Calculated properties

compound	system	method	remark	result
amorphous SiO2 with 4.1 Si-CH3 per nm²	reaction MoCl5 → MoCl4* + Cl* (opening one of the surface's Si-O bonds), 1.45 nm² cell	r²SCAN+rVV10	one patch of a glass that a learned potential made; the slab may have a lower form	Mo–O separation at the saddle point for the bond that forms 1.81 Å; Cl–Si separation at the saddle point for the bond that forms 2.07 Å; dTS(Mo–Cl) of the bond cleaved in the reaction 3.21 Å; dTS(O–Si) of the bond cleaved in the reaction 2.70 Å; lower bound on the imaginary frequency along the reaction coordinate at the transition state 34 cm-1
amorphous TiO₂ surface bearing 4.1 OH groups per nm²	reaction Mo(CO)6 → Mo(CO)5* + CO, 1.46 nm² surface unit cell	r²SCAN+rVV10	one patch of a glass that a learned potential made	Mo–O separation at the saddle point for the bond that forms 2.76 Å; dTS(Mo–C) of the bond cleaved in the reaction 2.76 Å; lower bound on the imaginary frequency along the reaction coordinate at the transition state 127 cm-1; ΔE_ZPE of the transition state with respect to the isolated reactants -0.01 eV